Computed values

When orthorhombic Ag3UCl8 (silver uranium chloride) (C222) is calculated with r²SCAN+U, the hole effective mass along [010] is 1.8 m_0, the c-axis hole effective mass is 3.7 m_0 and the hole effective mass along a is 14 m_0.